Computed values

Within r²SCAN+rVV10, a polar o-phase (Pca21) HfO2 (001) film with 6 layers of metal ions and vacuum on both sides (polar along c, 2 F⁻_ads (positive face) and 2 F_O (negative face) per 26 Å² surface cell, polarity labels refer to the as-cut slab) (remark: not checked against measurements; the film left that phase as it relaxed, and what it became depends on the search) is found to have a mean cation–F bond length for 2-coordinate F on the negatively polarized surface of 2.13 Å, a mean net atomic charge from Bader analysis for fluorine bonded to 2 cations on the face at the negative end of the polarisation of -0.75 e, a mean cation–O bond length for 2-coordinate O on the negatively polarized surface of 1.96 Å, a mean net atomic charge from Bader analysis for oxygen bonded to 2 cations on the face at the negative end of the polarisation of -1.23 e, a mean cation–O bond length for 3-coordinate O on the negatively polarized surface of 2.09 Å and a mean net atomic charge from Bader analysis for oxygen bonded to 3 cations on the face at the negative end of the polarisation of -1.30 e.